DFT results

r²SCAN on HSE06 geometries gives Sn replacing Hf next to Sc replacing Hf in baddeleyite-type HfO₂ (charge 0, spin 1/2, about C1 symmetry, nucleus: Hf with 7 O at 2.04 to 2.23 Å, 2.23 Å from the atom with the most spin) (remark: the isotropic part lacks core polarization) an isotropic component of the ¹⁷⁷Hf hyperfine tensor of -14.0 MHz and a dipolar ¹⁷⁷Hf hyperfine coupling constant T (A∥ = a_iso + 2T) of -0.59 MHz.